a shorted capacitor of polar (Pca21) Hf0.5Zr0.5O2 (001) on Ti-ended TiN(111) and under Ta(110) (8 cation planes thick, ordered alloy, rock-salt TiN and bcc Ta strained to fit the film, abrupt single-domain model, polarization counted from cubic fluorite, polarized away from the top interface, at the interface that the polarization points toward) was studied in r2SCAN+rVV10 (remark: not checked against measurements; the film became distorted at an interface; the film reconstructed here), where its Zr(film)–Ti(electrode) contacts per unit interface area equals 13.9 per nm², its closest Zr(film)···Ti(electrode) contact equals 2.88 Å and its ⟨d⟩ of Zr(film)–Ti(electrode) contacts equals 3.37 Å.